Relaxed structures from a DFT study of an As vacancy near the interface of HfO2 on Ga-terminated GaAs(001)

They can include metastable forms and reference structures, such as a clean host or a free molecule. Learned potentials proposed many of the starting structures, and made any amorphous part.

A periodic cell (As39Ga48H2Hf38O87, charge -4, net moment 1 μB), relaxed in r2SCAN:
214
Lattice="11.3358 0 0 0 11.3358 0 0.2078 -0.655 27.7449" pbc="T T T"
Ga 8.29 0.364 0.226
Ga 3.343 10.861 0.199
Ga 5.499 8.321 0.252
Ga 5.904 2.684 0.43
Ga 11.056 3.055 0.37
Ga 2.509 5.548 0.455
Ga 0.394 8.16 0.58
Ga 8.675 5.585 0.776
As 7.188 9.771 1.529
As 4.335 1.278 1.647
As 9.931 1.368 1.731
As 4.202 6.87 1.747
As 1.665 9.82 1.76
As 1.343 4.062 1.886
As 7.15 4.143 1.934
As 10.119 7.035 2.01
Ga 0.115 11.248 3.104
Ga 5.79 11.161 3.084
Ga 2.913 2.654 3.173
Ga 5.685 5.581 3.242
Ga 8.573 8.512 3.191
Ga 8.588 2.707 3.298
Ga 2.903 8.329 3.259
Ga 0.099 5.541 3.406
As 7.152 1.242 4.596
As 1.49 1.28 4.593
As 4.298 4.11 4.609
As 7.148 7.019 4.577
As 4.36 9.784 4.572
As 10.034 9.871 4.585
As 9.978 4.116 4.717
As 1.536 6.959 4.734
Ga 5.75 2.688 6.032
Ga 2.913 11.177 6.026
Ga 8.603 -0.102 6.064
Ga 0.117 2.712 6.093
Ga 2.943 5.523 6.138
Ga 8.523 5.567 6.065
Ga 0.065 8.412 6.069
Ga 5.731 8.375 6.065
As 4.333 1.265 7.411
As 9.966 6.976 7.426
As 7.168 9.796 7.434
As 10.019 1.304 7.482
As 1.523 4.105 7.503
As 7.128 4.13 7.47
As 4.354 6.959 7.519
As 1.505 9.788 7.478
Ga 0.098 -0.117 8.928
Ga 5.737 -0.141 8.875
Ga 3.061 2.745 8.918
Ga 8.592 2.729 8.912
Ga 0.111 5.625 8.879
Ga 8.547 8.366 8.875
Ga 5.683 5.464 9.008
Ga 2.83 8.3 8.985
As 1.589 1.313 10.246
As 7.157 1.263 10.28
As 10.029 4.172 10.266
As 7.14 6.993 10.321
As 4.355 9.769 10.308
As 9.93 9.793 10.267
As 1.589 6.759 10.398
As 4.192 4.222 10.464
Ga 0.085 8.287 11.496
Ga 5.743 2.758 11.632
Ga 0.323 2.887 11.642
Ga 3.002 -0.069 11.726
Ga 8.623 5.615 11.704
Ga 8.466 -0.207 11.774
Ga 5.671 8.323 11.859
As 10.111 1.319 12.788
As 4.17 6.74 12.901
As 1.528 9.682 12.878
As 7.204 4.188 13.095
As 10.01 7.045 13.125
As 4.406 1.398 13.198
As 7.02 9.777 13.332
Ga 1.135 3.707 13.72
Ga 11.198 10.922 14.037
Ga 8.691 2.63 14.191
Ga 2.837 8.157 14.302
Ga 5.534 5.465 14.406
Ga 0.23 5.75 14.519
Ga 8.737 8.528 14.571
Ga 6.035 0.34 14.671
Ga 3.171 2.973 14.723
O 7.606 1.315 14.914
O 9.834 9.989 14.946
O 1.607 6.954 15.089
O 4.368 4.303 15.382
H 3.298 9.177 15.463
O 0.611 -0.105 15.742
O 9.095 2.981 16.034
O 6.037 5.977 16.16
O 3.248 1.993 16.321
O 8.339 7.74 16.279
O 5.889 0.766 16.544
O 11.017 5.639 16.492
O 11 8.195 16.491
O 5.636 9.001 16.673
Hf 10.503 10.2 16.921
Hf 7.868 1.481 16.977
O 3.516 7.162 17.043
Hf 1.733 0.891 17.054
Hf 1.435 6.976 17.105
O 8.793 -0.17 17.232
O 0.795 2.744 17.193
Hf 4.293 5.204 17.243
Hf 10.435 3.837 17.274
Hf 6.573 7.478 17.341
O 3.402 -0.265 17.356
O 2.241 5.106 17.615
Hf 3.861 9.152 17.568
Hf 9.829 7.27 17.801
O 1.777 8.923 17.801
Hf 4.616 1.454 17.991
O 11.441 0.241 18.215
O 9.204 5.286 18.317
O 4.116 3.503 18.373
O 6.623 2.112 18.571
O 9.231 2.344 18.563
O 5.4 6.148 18.684
O 10.327 9.146 18.716
O 7.987 7.772 18.829
Hf 1.992 3.552 18.863
O 0.244 6.949 18.931
O 2.469 1.544 19.023
O 11.275 3.911 19.203
O 4.916 8.591 19.271
O 4.943 0.263 19.546
Hf 0.891 8.999 19.631
Hf 10.603 1.144 19.823
O 2.586 7.311 20.046
Hf 9.619 4.727 20.179
O 2.689 10.116 20.155
Hf 7.663 2.145 20.28
O 8.826 0.472 20.411
Hf 4.546 6.823 20.476
O 2.255 4.586 20.607
O 0.172 10.761 20.677
O 7.7 4.134 20.837
Hf 7.96 8.099 20.753
Hf 4.818 10.053 20.75
Hf 2.338 0.502 21.131
O 0.786 1.902 21.058
O 9.72 2.77 21.084
O 9.253 6.558 21.116
O 6.77 9.726 21.181
O 5.018 4.839 21.277
O 6.494 6.854 21.304
O 11.143 5.117 21.549
Hf 1.443 6.419 21.45
O 0.496 8.227 21.517
O 9.254 9.411 21.602
O 3.538 2.227 21.726
O 6.763 1.212 21.833
O 4.428 8.355 21.957
Hf 8.046 -0.373 22.232
O 4.133 -0.08 22.234
Hf 3.405 4.122 22.24
Hf 11.26 3.159 22.433
Hf 6.677 5.026 22.392
O 3.186 6.25 22.451
Hf 11.074 9.893 22.599
O 1.58 -0.492 22.768
Hf 10.026 6.334 23.08
O 9.861 0.19 23.173
O 1.641 3.9 23.23
Hf 4.722 1.492 23.378
O 7.967 6.275 23.36
O 9.897 4.266 23.547
O 0.666 6.446 23.526
O 6.361 3.104 23.574
O 10.096 8.345 23.715
Hf 4.149 7.662 23.834
O 0.316 2 24.013
O 5.535 5.662 24.023
O 7.594 10.253 24.026
O 3.905 3.441 24.2
O 2.987 1.146 24.521
O 2.284 8.324 24.509
O 4.346 9.779 24.452
O 6.023 8.005 24.591
Hf 2.416 10.417 24.671
O 5.9 0.741 24.842
O 11.495 10.24 24.779
Hf 10.542 0.725 25.125
Hf 1.918 2.931 25.074
O 3.338 6.16 25.245
O 9.13 2.18 25.307
Hf 7.122 2.389 25.319
O 9.626 6.314 25.301
Hf 7.394 6.555 25.304
Hf 6.16 9.874 25.297
Hf 1.391 6.593 25.404
O 7.758 4.424 25.53
Hf 9.853 4.275 25.57
O 0.603 4.595 25.577
Hf 9.91 8.806 25.614
Hf 4.74 4.72 25.679
O 7.992 8.38 26.111
O 0.509 1.808 26.445
O 9.546 10.69 26.439
O 11.432 7.939 26.549
O 5.723 3.087 26.641
O 3.085 3.888 26.644
O 2.462 10.635 26.597
O 5.85 6.245 26.694
O 7.292 0.925 27.195
O 5.061 9.26 27.173
H 8.224 5.924 27.497
O 1.752 6.301 27.511
O 10.025 3.74 27.57

A periodic cell (As39Ga48H2Hf38O87, charge -4, net moment 1 μB), relaxed in r2SCAN:
214
Lattice="11.3358 0 0 0 11.3358 0 0.2078 -0.655 27.7449" pbc="T T T"
Ga 8.283 0.394 0.246
Ga 5.525 8.347 0.225
Ga 3.442 10.702 0.176
Ga 11.034 3.067 0.396
Ga 5.866 2.695 0.451
Ga 2.491 5.583 0.454
Ga 0.384 8.214 0.565
Ga 8.652 5.611 0.777
As 4.273 1.284 1.625
As 7.178 9.807 1.559
As 4.188 6.93 1.737
As 9.886 1.416 1.775
As 1.607 9.911 1.751
As 1.322 4.101 1.896
As 7.107 4.188 1.938
As 10.098 7.077 2.001
Ga 5.746 11.219 3.059
Ga 11.348 11.222 3.112
Ga 2.901 2.686 3.152
Ga 5.641 5.62 3.233
Ga 2.856 8.407 3.204
Ga 8.568 8.556 3.199
Ga 8.537 2.764 3.3
Ga 0.071 5.585 3.391
As 1.439 1.307 4.562
As 7.107 1.29 4.609
As 4.26 4.159 4.623
As 7.127 7.057 4.574
As 4.322 9.84 4.562
As 9.95 4.161 4.72
As 1.513 7.019 4.713
As 9.965 9.9 4.671
Ga 2.875 -0.092 5.995
Ga 5.708 2.746 6.021
Ga 5.719 8.445 6.026
Ga 8.535 -0.057 6.084
Ga 0.073 2.715 6.062
Ga 2.91 5.584 6.105
Ga 8.512 5.624 6.053
Ga 0.047 8.447 6.068
As 4.297 1.326 7.421
As 9.962 7.017 7.449
As 9.976 1.333 7.5
As 1.48 4.144 7.459
As 7.117 4.172 7.457
As 4.331 7.027 7.482
As 1.476 9.858 7.473
As 7.118 9.852 7.46
Ga 5.703 -0.07 8.878
Ga 11.388 -0.089 8.948
Ga 2.93 2.756 8.874
Ga 8.553 2.767 8.908
Ga 5.738 5.604 8.92
Ga 11.381 5.564 8.854
Ga 2.89 8.438 8.909
Ga 8.548 8.44 8.864
As 1.483 6.956 10.24
As 7.127 1.315 10.31
As 1.508 1.378 10.284
As 4.312 4.188 10.307
As 9.946 4.209 10.29
As 7.154 7.063 10.304
As 9.926 9.806 10.325
As 4.328 9.867 10.321
Ga 2.93 -0.017 11.726
Ga 5.718 2.75 11.728
Ga 0.141 2.886 11.697
Ga 8.639 5.741 11.745
Ga 11.293 8.233 11.67
Ga 8.451 -0.171 11.806
Ga 2.855 5.581 11.788
Ga 5.795 8.509 11.774
As 10.059 1.333 12.886
As 1.505 9.696 12.854
As 4.391 7.031 13.046
As 7.18 4.25 13.074
As 4.29 1.432 13.235
Ga 1.587 4.094 13.211
As 10.21 6.733 13.287
As 7.113 9.774 13.39
Ga 11.178 10.883 14.058
Ga 8.596 2.669 14.228
Ga 2.824 8.307 14.385
Ga 5.584 5.465 14.476
Ga 8.895 8.324 14.636
Ga 5.974 0.326 14.705
Ga 3.083 3.1 14.828
O 7.51 1.357 14.909
O 9.837 9.912 14.92
O 1.744 6.973 14.99
O 4.381 4.341 15.396
H 3.393 9.305 15.462
O 0.586 -0.137 15.738
O 9.047 2.997 16.032
O 6.016 6.053 16.186
O 3.168 2.001 16.292
O 8.317 7.735 16.355
O 5.839 0.763 16.549
O 10.948 8.131 16.483
O 11 5.625 16.759
O 5.559 9.049 16.805
Hf 1.374 6.922 16.872
Hf 10.467 10.154 16.929
Hf 7.837 1.47 16.991
Hf 1.687 0.862 17.068
O 0.747 2.731 17.148
O 3.512 7.188 17.112
O 8.754 -0.195 17.164
O 3.365 -0.271 17.348
Hf 10.385 3.834 17.327
Hf 4.287 5.251 17.284
Hf 6.54 7.537 17.44
O 2.235 5.089 17.54
O 1.7 8.884 17.741
Hf 3.785 9.142 17.768
Hf 9.853 7.182 17.875
Hf 4.578 1.427 18.017
O 11.386 0.234 18.193
O 4.097 3.488 18.348
O 9.111 5.231 18.404
O 6.595 2.066 18.588
O 9.192 2.284 18.565
O 5.415 6.113 18.721
O 10.323 9.129 18.701
Hf 1.97 3.557 18.803
O 7.994 7.758 18.903
O 2.442 1.538 19.006
O 0.188 6.934 19.139
O 11.252 3.836 19.229
O 5.023 8.539 19.342
O 4.935 0.211 19.539
Hf 0.872 8.938 19.602
Hf 10.608 1.113 19.845
O 2.627 7.294 20.003
O 2.745 10.06 20.053
Hf 9.609 4.69 20.235
Hf 7.668 2.1 20.288
O 8.835 0.421 20.416
Hf 4.55 6.78 20.527
O 2.253 4.553 20.559
O 0.219 10.728 20.648
Hf 7.964 8.055 20.827
Hf 4.876 10.022 20.8
O 7.698 4.08 20.876
Hf 2.35 0.441 21.098
O 0.794 1.843 21.086
O 9.717 2.718 21.093
O 9.264 6.527 21.172
O 5.019 4.78 21.296
O 6.79 9.689 21.315
Hf 1.415 6.407 21.367
O 6.49 6.809 21.358
O 0.576 8.242 21.549
O 11.153 5.056 21.571
O 9.288 9.394 21.617
O 3.53 2.184 21.722
O 6.791 1.167 21.846
O 4.408 8.337 21.965
O 4.14 -0.104 22.232
Hf 3.368 4.087 22.208
Hf 8.111 -0.383 22.281
Hf 6.667 4.958 22.428
O 3.178 6.225 22.395
Hf 11.261 3.094 22.452
Hf 11.115 9.866 22.602
O 1.621 -0.527 22.75
O 9.941 0.225 23.13
Hf 10.046 6.276 23.115
O 1.633 3.862 23.232
Hf 4.71 1.476 23.391
O 7.978 6.194 23.378
O 0.69 6.401 23.507
O 6.35 3.067 23.597
O 9.899 4.201 23.559
O 10.138 8.301 23.72
Hf 4.154 7.62 23.831
O 5.524 5.638 24.038
O 0.349 1.974 24.056
O 7.814 10.238 24.125
O 3.893 3.43 24.196
O 4.361 9.723 24.416
O 3.01 1.12 24.543
O 6.081 7.975 24.491
O 2.282 8.298 24.508
Hf 2.448 10.385 24.675
O 5.942 0.677 24.797
O 11.505 10.236 24.774
Hf 10.557 0.706 25.14
Hf 1.924 2.929 25.088
O 3.316 6.131 25.235
Hf 6.207 9.826 25.227
O 9.129 2.142 25.311
Hf 7.121 2.348 25.348
O 9.637 6.249 25.303
Hf 7.4 6.511 25.306
Hf 1.37 6.595 25.39
Hf 9.861 4.225 25.58
O 7.758 4.378 25.56
O 0.608 4.566 25.587
Hf 9.876 8.828 25.598
Hf 4.727 4.701 25.683
O 8 8.32 26.12
O 0.491 1.796 26.484
O 11.393 7.944 26.533
O 9.573 10.691 26.493
O 5.693 3.058 26.636
O 2.554 10.563 26.594
O 3.079 3.889 26.671
O 5.834 6.243 26.685
O 5.289 9.294 27.05
O 7.303 0.98 27.224
H 8.191 5.947 27.506
O 1.726 6.325 27.508
O 10.002 3.752 27.597

A periodic cell (As39Ga48H2Hf38O87, charge -3), relaxed in r2SCAN:
214
Lattice="11.3358 0 0 0 11.3358 0 0.2078 -0.655 27.7449" pbc="T T T"
Ga 8.302 0.375 0.238
Ga 3.355 10.869 0.203
Ga 5.511 8.321 0.253
Ga 5.915 2.7 0.442
Ga 11.062 3.063 0.376
Ga 2.514 5.552 0.457
Ga 0.404 8.171 0.58
Ga 8.684 5.599 0.774
As 7.196 9.79 1.538
As 4.344 1.294 1.652
As 9.94 1.385 1.747
As 4.207 6.885 1.754
As 1.672 9.835 1.763
As 1.346 4.079 1.898
As 7.157 4.167 1.941
As 10.125 7.055 2.011
Ga 0.13 -0.07 3.115
Ga 5.807 11.191 3.092
Ga 2.921 2.672 3.176
Ga 5.694 5.606 3.25
Ga 8.593 8.544 3.195
Ga 8.595 2.735 3.307
Ga 2.911 8.35 3.265
Ga 0.103 5.568 3.413
As 1.502 1.304 4.607
As 7.167 1.273 4.614
As 4.305 4.132 4.614
As 7.167 7.051 4.578
As 4.368 9.818 4.573
As 10.047 9.903 4.603
As 9.985 4.145 4.729
As 1.536 6.991 4.747
Ga 2.937 -0.124 6.037
Ga 5.764 2.728 6.041
Ga 5.762 8.428 6.048
Ga 8.637 -0.048 6.088
Ga 0.108 2.722 6.105
Ga 2.928 5.53 6.131
Ga 8.543 5.614 6.071
Ga 0.081 8.456 6.09
As 4.356 1.304 7.429
As 9.986 7.018 7.45
As 7.189 9.843 7.437
As 10.035 1.344 7.539
As 1.514 4.117 7.514
As 7.164 4.159 7.475
As 4.359 6.995 7.47
As 1.503 9.864 7.504
Ga 5.783 -0.083 8.885
Ga 2.925 2.634 8.929
Ga 11.321 5.51 8.896
Ga 5.751 5.578 8.923
Ga 2.912 8.396 8.906
Ga 8.577 8.435 8.88
Ga 0.187 0.009 9.033
Ga 8.664 2.842 8.983
As 1.488 6.907 10.228
As 7.206 1.321 10.302
As 4.337 4.129 10.285
As 7.154 7.048 10.305
As 4.367 9.827 10.288
As 9.967 9.855 10.283
As 1.476 1.506 10.482
As 10.132 4.098 10.456
Ga 2.938 -0.039 11.646
Ga 8.613 5.59 11.617
Ga 11.369 8.331 11.578
Ga 5.777 2.73 11.714
Ga 2.768 5.389 11.733
Ga 8.608 -0.06 11.837
Ga 5.746 8.443 11.773
As 10.326 1.514 12.732
As 1.488 9.729 12.891
As 4.302 6.92 13.024
As 7.228 4.188 13.106
As 9.905 7.047 13.114
As 4.395 1.327 13.182
As 7.07 9.837 13.313
Ga 1.536 4.143 13.484
Ga 11.112 10.994 14.038
Ga 8.721 2.547 14.167
Ga 2.709 8.203 14.322
Ga 5.569 5.385 14.429
Ga 11.41 5.752 14.505
Ga 8.693 8.536 14.6
Ga 6.023 0.316 14.678
Ga 3.193 2.88 14.69
O 7.582 1.302 14.914
O 1.575 6.868 15.031
O 9.811 9.976 14.958
O 4.323 4.29 15.342
H 3.241 9.144 15.487
O 0.591 -0.134 15.742
O 9.101 2.939 16.02
O 5.988 5.977 16.159
O 3.21 1.951 16.287
O 8.279 7.738 16.293
O 10.97 5.556 16.416
O 5.87 0.741 16.539
O 10.955 8.135 16.466
O 5.552 8.985 16.696
Hf 10.491 10.165 16.92
Hf 7.857 1.454 16.978
Hf 1.702 0.857 17.059
Hf 1.387 6.94 17.078
O 3.462 7.146 17.054
O 8.781 -0.196 17.229
O 0.773 2.716 17.161
Hf 4.249 5.186 17.232
O 3.378 -0.293 17.345
Hf 10.404 3.784 17.292
Hf 6.507 7.477 17.374
O 2.199 5.074 17.59
Hf 3.802 9.13 17.648
Hf 9.779 7.248 17.805
O 1.715 8.9 17.773
Hf 4.597 1.415 17.987
O 11.412 0.219 18.215
O 4.09 3.471 18.335
O 9.201 5.26 18.323
O 6.604 2.073 18.574
O 9.212 2.319 18.562
O 5.351 6.106 18.68
O 10.305 9.103 18.711
O 7.949 7.751 18.84
Hf 1.973 3.527 18.855
O 0.219 6.899 18.878
O 2.45 1.519 19.014
O 11.265 3.857 19.21
O 4.938 8.541 19.286
O 4.928 0.213 19.527
Hf 0.875 8.953 19.631
Hf 10.593 1.111 19.837
O 2.56 7.297 20.044
O 2.691 10.073 20.106
Hf 9.61 4.698 20.189
Hf 7.649 2.116 20.284
O 8.814 0.442 20.413
Hf 4.527 6.78 20.498
O 2.262 4.567 20.59
O 0.172 10.719 20.666
O 7.697 4.106 20.841
Hf 7.944 8.067 20.77
Hf 4.827 10.019 20.763
Hf 2.334 0.459 21.118
O 0.781 1.859 21.068
O 9.713 2.739 21.087
O 9.246 6.531 21.111
O 6.764 9.698 21.212
O 5.021 4.795 21.282
O 6.474 6.823 21.309
O 11.142 5.089 21.543
Hf 1.442 6.385 21.467
O 0.464 8.178 21.507
O 9.245 9.384 21.611
O 3.528 2.188 21.717
O 6.752 1.181 21.835
O 4.408 8.332 21.956
Hf 8.05 -0.395 22.247
O 4.128 -0.11 22.225
Hf 3.402 4.079 22.231
Hf 11.255 3.129 22.436
Hf 6.675 4.989 22.407
O 3.201 6.219 22.439
Hf 11.071 9.865 22.603
O 1.587 10.797 22.752
Hf 10.026 6.318 23.08
O 9.874 0.174 23.163
O 1.637 3.882 23.219
Hf 4.719 1.462 23.381
O 7.967 6.258 23.355
O 9.899 4.248 23.544
O 0.671 6.424 23.523
O 6.36 3.08 23.576
O 10.102 8.325 23.725
Hf 4.15 7.641 23.839
O 0.323 1.982 24.019
O 5.541 5.647 24.031
O 7.619 10.247 24.053
O 3.903 3.421 24.197
O 4.346 9.759 24.45
O 2.984 1.123 24.513
O 2.282 8.305 24.507
O 6.03 7.992 24.58
Hf 2.415 10.397 24.672
O 5.898 0.72 24.848
O 11.497 10.23 24.779
Hf 10.547 0.712 25.132
Hf 1.918 2.923 25.075
O 3.335 6.143 25.238
O 9.132 2.166 25.302
Hf 7.122 2.37 25.327
O 9.628 6.293 25.295
Hf 7.395 6.538 25.303
Hf 6.16 9.854 25.299
Hf 1.388 6.582 25.407
O 7.759 4.407 25.53
Hf 9.854 4.258 25.569
O 0.608 4.58 25.575
Hf 9.903 8.8 25.622
Hf 4.741 4.707 25.682
O 7.99 8.361 26.118
O 0.508 1.803 26.452
O 9.554 10.683 26.454
O 5.723 3.079 26.643
O 3.086 3.883 26.65
O 11.426 7.93 26.55
O 2.472 10.62 26.598
O 5.847 6.239 26.696
O 7.31 0.946 27.21
O 5.077 9.264 27.175
H 8.23 5.929 27.49
O 1.76 6.306 27.512
O 10.028 3.745 27.575

A periodic cell (As39Ga48H2Hf38O87, charge -3), relaxed in r2SCAN:
214
Lattice="11.3358 0 0 0 11.3358 0 0.2078 -0.655 27.7449" pbc="T T T"
Ga 8.296 0.365 0.234
Ga 3.348 10.862 0.202
Ga 5.503 8.321 0.253
Ga 5.909 2.685 0.435
Ga 11.06 3.056 0.373
Ga 2.511 5.548 0.459
Ga 0.395 8.161 0.582
Ga 8.678 5.586 0.774
As 7.19 9.774 1.534
As 4.339 1.28 1.65
As 9.937 1.372 1.74
As 4.205 6.873 1.75
As 1.667 9.823 1.762
As 1.345 4.063 1.893
As 7.154 4.147 1.937
As 10.12 7.037 2.012
Ga 0.12 11.248 3.107
Ga 5.792 11.163 3.087
Ga 2.918 2.655 3.174
Ga 5.688 5.584 3.242
Ga 8.576 8.515 3.192
Ga 8.59 2.713 3.301
Ga 2.904 8.331 3.259
Ga 0.098 5.545 3.407
As 7.154 1.247 4.599
As 1.497 1.28 4.599
As 4.301 4.113 4.611
As 7.149 7.024 4.581
As 4.361 9.786 4.576
As 10.038 9.873 4.588
As 9.975 4.125 4.724
As 1.537 6.961 4.735
Ga 5.752 2.692 6.029
Ga 2.918 11.176 6.03
Ga 8.604 -0.1 6.059
Ga 0.119 2.714 6.088
Ga 2.945 5.526 6.133
Ga 8.521 5.577 6.069
Ga 0.067 8.413 6.064
Ga 5.732 8.379 6.067
As 4.342 1.269 7.415
As 9.966 6.989 7.431
As 7.17 9.802 7.435
As 10.021 1.306 7.478
As 1.524 4.109 7.499
As 7.122 4.137 7.475
As 4.352 6.96 7.522
As 1.508 9.781 7.482
Ga 0.098 -0.119 8.912
Ga 5.745 -0.136 8.876
Ga 8.594 2.735 8.895
Ga 3.062 2.751 8.906
Ga 0.115 5.631 8.867
Ga 8.546 8.378 8.879
Ga 5.677 5.472 9.013
Ga 2.836 8.297 8.99
As 1.595 1.303 10.226
As 7.169 1.28 10.28
As 10.022 4.183 10.251
As 7.141 6.997 10.322
As 4.357 9.776 10.307
As 9.939 9.805 10.274
As 1.577 6.76 10.403
As 4.188 4.216 10.468
Ga 11.413 8.286 11.5
Ga 5.742 2.759 11.629
Ga 0.291 2.854 11.579
Ga 2.997 -0.073 11.722
Ga 8.62 5.617 11.703
Ga 8.484 -0.182 11.767
Ga 5.689 8.347 11.849
As 10.136 1.343 12.829
As 4.198 6.78 12.918
As 1.529 9.677 12.872
As 7.19 4.2 13.091
As 9.988 7.055 13.132
As 4.418 1.382 13.191
As 7.038 9.794 13.332
Ga 1.254 3.822 13.565
Ga 11.203 10.896 14.044
Ga 8.642 2.628 14.187
Ga 2.84 8.173 14.317
Ga 5.551 5.498 14.42
Ga 0.195 5.775 14.541
Ga 8.723 8.531 14.597
Ga 6.027 0.324 14.681
Ga 3.222 2.969 14.708
O 7.6 1.297 14.911
O 9.832 9.988 14.948
O 1.609 6.939 15.071
O 4.373 4.322 15.365
H 3.269 9.188 15.482
O 0.611 -0.106 15.739
O 9.106 2.973 16.011
O 6.028 6 16.177
O 3.228 1.993 16.287
O 8.313 7.761 16.3
O 11.002 5.598 16.444
O 5.883 0.767 16.541
O 10.981 8.175 16.481
O 5.602 9.021 16.687
Hf 10.503 10.195 16.928
Hf 7.868 1.472 16.979
Hf 1.722 0.897 17.056
O 0.784 2.76 17.129
Hf 1.424 6.979 17.098
O 3.502 7.176 17.056
O 8.786 -0.182 17.226
Hf 4.286 5.214 17.243
O 3.393 -0.253 17.345
Hf 10.413 3.819 17.293
Hf 6.54 7.505 17.376
O 2.232 5.11 17.599
Hf 3.838 9.166 17.609
Hf 9.81 7.277 17.813
O 1.751 8.931 17.788
Hf 4.61 1.449 17.99
O 11.421 0.261 18.204
O 4.11 3.5 18.349
O 9.214 5.289 18.327
O 6.62 2.098 18.571
O 9.224 2.341 18.551
O 5.383 6.139 18.693
O 10.329 9.141 18.716
O 7.977 7.779 18.846
Hf 1.988 3.563 18.853
O 0.239 6.933 18.901
O 2.452 1.555 19.006
O 11.276 3.877 19.204
O 4.936 8.576 19.276
O 4.935 0.249 19.532
Hf 0.899 8.983 19.639
Hf 10.603 1.137 19.836
O 2.572 7.321 20.05
O 2.697 10.107 20.128
Hf 9.618 4.722 20.191
Hf 7.659 2.139 20.285
O 8.823 0.466 20.408
Hf 4.538 6.811 20.495
O 2.267 4.59 20.592
O 0.182 10.749 20.668
O 7.704 4.131 20.84
Hf 7.953 8.09 20.774
Hf 4.828 10.047 20.758
Hf 2.336 0.485 21.133
O 0.785 1.885 21.072
O 9.72 2.762 21.081
O 9.255 6.552 21.118
O 6.77 9.722 21.201
O 5.023 4.822 21.282
O 6.482 6.846 21.314
O 11.148 5.107 21.545
Hf 1.445 6.409 21.466
O 0.482 8.209 21.515
O 9.253 9.408 21.608
O 3.532 2.213 21.721
O 6.763 1.206 21.832
O 4.419 8.356 21.958
Hf 8.053 -0.373 22.242
O 4.134 -0.087 22.23
Hf 3.406 4.105 22.235
Hf 11.259 3.148 22.44
Hf 6.678 5.011 22.405
O 3.201 6.242 22.444
Hf 11.073 9.885 22.604
O 1.588 -0.513 22.762
Hf 10.029 6.331 23.085
O 9.873 0.192 23.166
O 1.64 3.898 23.222
Hf 4.718 1.483 23.385
O 7.97 6.273 23.358
O 9.898 4.261 23.546
O 0.673 6.44 23.526
O 6.36 3.096 23.576
O 10.101 8.34 23.721
Hf 4.152 7.659 23.84
O 0.322 1.997 24.02
O 5.542 5.66 24.031
O 7.611 10.259 24.042
O 3.905 3.437 24.199
O 2.986 1.139 24.519
O 2.285 8.319 24.512
O 4.348 9.776 24.454
O 6.03 8.006 24.586
Hf 2.417 10.41 24.677
O 5.9 0.735 24.845
O 11.497 10.239 24.778
Hf 10.547 0.723 25.132
Hf 1.919 2.933 25.076
O 3.34 6.156 25.243
O 9.133 2.176 25.306
Hf 7.124 2.383 25.323
O 9.629 6.307 25.298
Hf 7.396 6.552 25.304
Hf 6.163 9.871 25.301
Hf 1.393 6.591 25.409
O 7.759 4.418 25.528
Hf 9.854 4.27 25.571
O 0.607 4.59 25.575
Hf 9.909 8.806 25.62
Hf 4.744 4.717 25.684
O 7.994 8.375 26.116
O 0.511 1.805 26.45
O 9.555 10.689 26.45
O 5.726 3.083 26.644
O 3.087 3.888 26.648
O 11.431 7.936 26.552
O 2.466 10.631 26.602
O 5.851 6.245 26.696
O 7.3 0.927 27.202
O 5.068 9.262 27.174
H 8.229 5.922 27.494
O 1.755 6.3 27.514
O 10.028 3.739 27.572
